## GaN(0001) with a 3:4 F:top-layer Ga ratio, after substitution of 1.9 N nm⁻² by 3 F apiece, surface unit cell of 1.05 nm²
r2SCAN+rVV10 results
remark: from a provisional projection; the polar slab has an unscreened field
mean ICOHP of the intact back bonds to F, N before the modification (surface Ga bonded to 1 F of the added atoms): -5.16 eV
mean ICOHP of the intact back bonds to F, N after the modification (surface Ga bonded to 1 F of the added atoms): -4.87 eV